| Compound | Symmetry | Case | Method | Remark | Result |
|---|---|---|---|---|---|
| CsLiMnTe2 | I-4m2 | - | DD-r²SCANH | not the ground state | calculated widest gap near the Fermi level 2.898 eV; calculated gap between filled and empty levels 2.898 eV; largest spin moment on one atom 4.503 μB |
| CsCdBiBr6 | P312 | - | HSE12 | - | calculated widest gap near the Fermi level 4.712 eV; calculated gap between filled and empty levels 4.712 eV |
| RbLiCl2 | Cmcm | Se_Cl (4-fold site), 1 out of 24 | r²SCAN+rVV10 | - | calculated widest gap near the Fermi level 3.652 eV; calculated gap between filled and empty levels 0.819 eV |
| ZnAs2 | Pna2_1 | - | mBJ | - | onset of strong absorption (10 per μm) 2.144 eV; reflectance at 589 nm 35.92 %; refractive index at 589 nm 3.947; extinction coefficient at 589 nm 0.408; refractive index at 193 nm 1.717; extinction coefficient at 193 nm 2.509 |